Simulation summary

W (110), bare, reaction [C5H7N2]* + Mo(CO)6 → [C5H7N2]Mo(CO)5* + CO at a full inhibitor layer of 1,3-dimethylimidazol-2-ylidene (bound by IMe → C5H7N2* + ½ H2; 3.4 per nm²), surface cell area 1.48 nm², p = 10 Pa by transition-state theory on r2SCAN+rVV10 (remark: not checked against measurements; from a constrained structure, not a true saddle; with estimated vibrations) -> log10 of the prefactor of the reaction from the adsorbed state in s⁻¹ (250 °C) 10.0, log10 of the rate constant of the reaction from the adsorbed state in s⁻¹ (250 °C) -23.5
SiH3Cl adspecies on the Si termination of Mo5Si3(110) by rev-vdW-DF2 -> zero-point energy change on adsorption -0.01 eV, net Bader charge on the adsorbate -0.40 e, work function change on adsorption (one adsorbate per 1.01 nm²) 0.08 eV, highest harmonic wavenumber of the adsorbate 2142 cm-1
CH2CHCC adsorbed on Cu(111) by rev-vdW-DF2 (remark: this method missed its lab check) -> formation energy (against CH4(g) and H2(g)) 6.08 eV
cubic Ir (No. 225), self-supporting film (orientation (111), thickness 0.67 nm), slab of 3 atomic layers, ordered N adlayer (7.8 atoms/nm²) on the top surface, 300 K, transport along [10-1] by r2SCAN (remark: not checked against measurements; the adsorbed layer is unstable against desorbing as molecules) -> ballistic conductance per width (Fermi level shifted by -0.2 eV) 12.2 G₀/nm, ballistic conductance per width (Fermi level shifted by -0.1 eV) 11.9 G₀/nm, ballistic conductance per width (Fermi level shifted by +0.1 eV) 11.1 G₀/nm, ballistic conductance per width (Fermi level shifted by +0.2 eV) 10.7 G₀/nm
one Co atom on defect-free freestanding single-layer 1H-WS2, TS for passing through the sheet by r2SCAN+rVV10 -> distance from the sheet's mid-plane 0.00 Å, Bader charge of Co 0.21 e, Hirshfeld moment of Co 0.56 μB, net spin moment 1 μB, shortest Co-W distance 2.19 Å, shortest Co-S distance 2.40 Å
gas-phase DEA reaction AlOCl2 + e⁻ → AlCl2 + O⁻ by PBE0-D3(BJ)//ωB97X-D3(BJ) (remark: not checked against measurements) -> thermochemical threshold energy at 0 K 3.05 eV
gas-phase dissociative electron attachment e⁻ + Mo(cod)(CO)4 → Mo(cod)(CO)3⁻ + CO, cod: 1,5-cyclooctadiene by B2GP-PLYP-D3(BJ)//ωB97X-D3(BJ) (remark: not checked against measurements) -> thermochemical threshold energy at 0 K 0.19 eV
rhombohedral nickel telluride (NiTe) (No. 166) by r2SCAN + Boltzmann transport with electron-phonon scattering (remark: this method missed its lab check; without dispersion, so weakly bound layers or chains may lie too far apart) -> phonon-limited resistivity at 295 K (along a) 18.9 μΩ cm, phonon-limited resistivity at 295 K (along c) 48.1 μΩ cm, phonon-limited resistivity at 295 K (from the conductivity's mean over directions) 23.7 μΩ cm, electron mean free path at 295 K, as ρλ over the phonon-limited resistivity 4.69 nm
the gas-phase ligand exchange SiH2Cl2 + Zn(C2H5)2 → SiH2ClCH2CH3 + Zn(C2H5)Cl by ωB97X-D3(BJ) -> Si-C distance (new bond in the first product) 1.86 Å, Si-C Mayer bond order (new bond in the first product) 1.08, Hirshfeld charge on the Si in the first product 0.34 e, Zn-Cl distance (new bond in the second product) 2.11 Å, Zn-Cl Mayer bond order (new bond in the second product) 1.02, Hirshfeld charge on the Zn in the second product 0.50 e
HfO2 (polar orthorhombic Pca2₁) doped with Pr on 6.25% of the cation sublattice and charge-balanced by vacancies on 1.56% of O sites, zero pressure, one Hf30Pr2O63 SQS by LDA (remark: not checked against measurements) -> mean optical permittivity 5.13
theta-Al2O3 (C2/m), vacancy of Al, charge 0, spin 3/2, on the Al site with 4 O at a mean 1.77 Å, about C2 symmetry, nucleus: O with 4 Al at 1.81 to 2.03 Å, 2.63 Å from the atom with the most spin, mean of 4 alike by HSE06 (remark: the ground state is unsure) -> isotropic ¹⁷O hyperfine coupling a -2.16 MHz, axial ¹⁷O hyperfine coupling b (A∥ = a + 2b) -1.81 MHz, quadrupole coupling eQVzz/h of ¹⁷O -0.99 MHz, field-gradient asymmetry η 0.64, net spin on the atom (in its Voronoi cell) 0.028 electrons, net s spin on the atom (in its PAW sphere) 0.001 electrons
P substituting for Al at the coincidence interface of Al3Sc(111) with Ta-terminated WC-type TaN(0001), one solute atom per 0.87 nm², matched at 1:4 surface cells, rotated by 0°, TaN strained by -1.6% and -1.6% by PBEsol (remark: not checked against measurements; an idealized interface, with no sites tried inside the TaN) -> segregation energy from a substitutional site in bulk Al3Sc (negative if bound) (most stable site) -0.39 eV